With r2SCAN with half a core hole, we obtain for a random O atom in amorphous InGaZnO4 of low density (5.24 g/cm³) (defect-free) (remark: such values missed their lab check; a learned potential made the glass) an O K-edge XANES onset at 0.25 Mb (mean of the 3 sites with 1 In and 2 Ga nearest neighbours, broadened by 1 eV, energy scale aligned to the measured ZnO peak) of 532.35 eV, an average K-edge X-ray absorption threshold of the 8 oxygen sites bound to 1 In, 1 Ga and 1 Zn, taken where the cross section reaches 0.25 Mb with 1 eV broadening and calibration against the measured peak of ZnO of 531.92 eV, a centroid of the O K-edge X-ray absorption spectrum between 528 and 548 eV, broadened by 1 eV, aligned to the experimental peak of ZnO and averaged over 32 sites of 538.84 eV, a lowest O K-edge XAS centroid among 32 sites (528–548 eV window, 1 eV broadening, aligned to the experimental peak of ZnO) of 538.28 eV, an O K-edge absorption centroid (528–548 eV, 1 eV broadening, calibrated to the measured ZnO peak, maximum over 32 sites) of 539.66 eV and a 1σ spread of the O K-edge absorption centroid over 32 sites of 0.31 eV.